formula; symmetry; functional; remark; heat of formation [eV atom⁻¹]
cubic La6LuGaO; #216; PBEsol; -; -0.67
hexagonal CuZnAs; #186; SCAN+rVV10; doubtful: it includes the strain energy of another functional's geometry; -0.06
monoclinic Ti2NbWCo4Al4; #8; vdW-DF-C09; doubtful: it includes the strain energy of another functional's geometry; -0.31
trigonal ScTiGeN; #164; HSE06; -; -1.30
monoclinic GdSiO; #12; r2SCAN; -; -2.29
trigonal TiZrPtS6; #156; rev-vdW-DF2; -; -1.20
hexagonal Cd3Y3AgCuZn; #174; HSE06; doubtful: it includes the strain energy of another functional's geometry; -0.37
trigonal CoAuCu4Sn6; #164; MACE-MPA-0 (machine-learned potential); -; -0.05
cubic Sr6TaO8; #225; revTPSS; doubtful: it includes the strain energy of another functional's geometry; -2.77
monoclinic Ni3Pt5Si4; #5; r2SCAN; -; -0.63
orthorhombic CaLaNi2Si4; #38; N12; -; -0.80
hexagonal Ni2Cu2InBi; #187; rSCAN; doubtful: it includes the strain energy of another functional's geometry; 0.13
orthorhombic MgBeSnPbP4; #40; PET-OMAD-S+D3(BJ) (machine-learned potential); -; -0.06
LiLa2AuO2S2; P-4m2; r2SCAN; -; -2.46
tetragonal Au2CuPbTe4; #121; OFR2; -; -0.06
Sc3SnO; Pm-3m; r2SCAN; -; -1.64
tetragonal Ti3NbRu3Co; #99; HSE06; doubtful: it includes the strain energy of another functional's geometry; -0.79
HgPb2ZnSeTe3; Pmm2; PBEsol; -; -0.16
monoclinic Fe5Ni2; #12; TM; doubtful: it includes the strain energy of another functional's geometry; 0.02
trigonal CaBSbO5; #152; AM05; doubtful: it includes the strain energy of another functional's geometry; -2.01
monoclinic TaAg4; #12; HSE06; doubtful: it includes the strain energy of another functional's geometry; 0.46
triclinic AuGaClBr3; #1; PBEsol+D3; doubtful: it includes the strain energy of another functional's geometry; -0.72
YAg2Ga2; I4/mmm; r2SCAN; -; -0.41
Cr2Au5Si; Pbam; PBEsol; not the ground state; 0.10
orthorhombic MgAsP; #33; WC; doubtful: it includes the strain energy of another functional's geometry; -0.27
SnPb2Si13; P-42m; HSE06; doubtful: it includes the strain energy of another functional's geometry; 0.19
cubic carbon diselenide; #205; rVV10; -; 1.48
trigonal In4Al2NAs5; #156; vdW-DF-cx; doubtful: it includes the strain energy of another functional's geometry; -0.22
orthorhombic YMnGe2; #63; PBEsol; not the ground state; -0.47
Cs2NaVI6; P-3m1; PET-OMat-S (machine-learned potential); -; -1.20
tetragonal BaSrPt; #129; SOGGA; -; -0.44
tetragonal NbW2Re4; #107; PET-OMat-S (machine-learned potential); -; 0.09